## Cu3Au-type InPt3, calcium substituting for indium, 1/8 substitution
r²SCAN results
lattice constant a: 4.026 Å
mean distance from the doped site to its 12 nearest neighbours: 2.876 Å
change in volume per atom: 0.466 %

## Y2Ge3N4O3, (100)-oriented film, slab thickness of about 8 Å, surface indexed in the ordered cell
GGA-PBEsol results
lattice constant a: 5.053 Å
lattice constant b: 7.824 Å
mean distance to the nearest neighbour: 1.833 Å
height between the outermost atoms: 6.686 Å

## calcium palladium arsenide (Ca3Pd2As4) (C2/m, no. 12)
r²SCAN results
lattice constant a: 10.94 Å
lattice constant b: 4.388 Å
lattice constant c: 8.259 Å
density: 5.404 g/cm³
mean distance to the nearest neighbour: 2.647 Å
β of the conventional cell: 101.1 °

## BN (P-6m2, no. 187)
r2SCAN+rVV10 results
lattice constant a: 2.502 Å
lattice constant c: 6.449 Å
density: 2.357 g/cm³
mean distance to the nearest neighbour: 1.445 Å
mean distance from B to its 3 nearest neighbours: 1.445 Å
lab value: a = 2.504, c = 6.674 Å (α-BN, graphite type); BN (phase not stated): density 2.25 g/cm³ (300 K)